Calculated properties

Task: estimate the DFT-r2SCAN result for WCrRuPt in Pmmm.
Answer: average Bader volume of W 14.0 Å^3, average Bader volume of Cr 9.7 Å^3, average Bader volume of Ru 15.1 Å^3 and average Bader volume of Pt 17.9 Å^3

Q: What does DFT-r2SCAN give for Ni6PtCu5 in Immm?
A: The average net Bader charge per Ni atom is 0.05 e, the average net Bader charge per Pt atom is -0.65 e and the average net Bader charge per Cu atom is 0.07 e.

Task: estimate the r²SCAN+rVV10 result for RhGeTe4 in Cmc21, #36.
Answer: D(EF) with spin-orbit interaction 0.30 per eV per atom

Task: estimate the DFT-r2SCAN result for LaY12Co6 in Im-3.
Answer: fractional change in magnetic moment per fractional change in volume 2.84 and incompressibility K 40.8 GPa

Task: estimate the r²SCAN shifted to the HSE06 gap result for SrIrO4 in C2/c.
Answer: refractive index at 589 nm nearly parallel to a* 2.72, nb(589 nm) 3.60 and refractive index at 5° from [001] at a wavelength of 589 nm 3.76

Q: What does r²SCAN + spin-orbit coupling give for C12H14Br2N2Zn in C2/c, #15?
A: The valence-band spin splitting Δv is 0.00 meV, the linear-in-k valence-band spin-splitting parameter is 0.00 eV Å, the conduction-band spin splitting Δc is 0.00 meV and the conduction-band spin-splitting coefficient α is 0.00 eV Å.

Q: What does r²SCAN+rVV10 give for Mn2AsTe2 in R-3m, #166?
A: The unscreened Drude plasma frequency ħω_p is 4.16 eV, the minimum Drude plasma frequency over polarization directions is 3.33 eV, the lowest volume plasmon energy Ep is 6.34 eV, the plasmonic quality factor −ε1/ε2 at 633 nm is 0.39, the total solar absorptance of an opaque surface is 42 % and the visible light transmittance of a 10 nm film is 36 %.

Q: What does DFT-r2SCAN give for Y4Pd3Pt in Pmm2, #25?
A: The average Bader volume of Y is 15.9 Å^3, the average Bader volume of Pd is 28.0 Å^3 and the average Bader volume of Pt is 30.3 Å^3.

Q: What does DFT-r2SCAN give for MgPd2Al2 in P4/mbm, #127?
A: The average net Bader charge per Mg atom is 1.54 e, the average net Bader charge per Pd atom is -2.35 e and the average net Bader charge per Al atom is 1.58 e.

Q: What does r²SCAN+U give for Mn2V3W(PO4)6 in P1?
A: The formation enthalpy is -2.5 eV per atom.

Task: estimate the DFT-r2SCAN result for Ta2Ni9Zn in P4/mmm, #123.
Answer: cell volume per atom 12 Å^3/atom

Task: estimate the DFT-r2SCAN result for Mg7Zn3 in C2/m, #12.
Answer: calculated band gap 0.0 eV

Q: What does DFT-r2SCAN give for Pd6AuBi in Fm-3m, #225?
A: The unscreened Drude plasma frequency ħω_p is 3.03 eV, the lowest volume plasmon energy Ep is 20.67 eV, the plasmonic quality factor −ε1/ε2 at 633 nm is 0.40, the total solar absorptance of an opaque surface is 36 %, the visible light transmittance of a 10 nm film is 22 % and the average imaginary part of the interband relative permittivity (800–2500 nm) is 56.

Q: What does r²SCAN+rVV10 give for LaAg5Te4 in Immm, #71?
A: The average net Bader charge per Ag atom is 0.17 e, the average net Bader charge per La atom is 1.71 e and the average net Bader charge per Te atom is -0.64 e.

Task: estimate the r²SCAN+rVV10 result for C8H16B2CaN4 in Ccce, #68.
Answer: a-axis hole mass mh,a 3.6 m_0, c-axis hole mass mh,c 3.9 m_0 and effective hole mass parallel to b 3.9 m_0

Task: estimate the DFT-r2SCAN result for MgMoFe4 in F-43m, #216.
Answer: m(Mg) -0.10 μ_B, m(Mo) -1.31 μ_B and m(Fe) 2.48 μ_B